{"compound": "Mg2Cr2O7", "space_group": "C2/m", "system": "(110) surface, 9.9 Å film", "method": "HSEsol", "remark": "doubtful: it includes the strain energy of another functional's geometry", "surface formation energy [J/m²]": 0.32}
{"compound": "LaRhSn3 intermetallic", "space_group": "I4mm", "system": "neutral missing La atom (VLa), 25-atom cell", "method": "r2SCAN", "average outward relaxation of the first-neighbor shell around the defect [Å]": -0.035, "maximum change in position of a host atom [Å]": 0.145}